According to RPBE//r2SCAN+rVV10, a neutral Se atom on Ge's site in Cl-covered Ge(110) (slab model with a 1.36 nm² lateral cell) (remark: r2SCAN+rVV10 missed its lab check; includes a rearrangement of the surface; includes the strain of a crowded layer) has a segregation energy from the sixth atomic layer to the third atomic layer (negative if favourable) of -0.68 eV.